Calculated properties

- ZrNi2Sb2 [I4/mmm]: PBEsol+DMFT calculated energy band gap 0.0 eV